Calculated properties

* Al₃Fe₄Mn (P4/mmm, no. 123), uniaxially strained by -2% along [001]: DFT (LDA) (remark: doubtful) volume 10.8 Å³/atom
* C₁₈F₁₂ (C2/c, no. 15): HSE06+D3 (remark: doubtful: it relaxed to a cell whose proportions differ from the given one's by over 8%) volume 12.4 Å³/atom
* Cs2SnF6 (Fm-3m): PET-MAD-S 1.6+D3(BJ) (machine-learned potential) volume 20.8 Å³/atom
* Ag₂V₃TiSc₆ (I4mm, no. 107): MACE-MPA-0 (machine-learned potential) (remark: not the ground state) volume 19.8 Å³/atom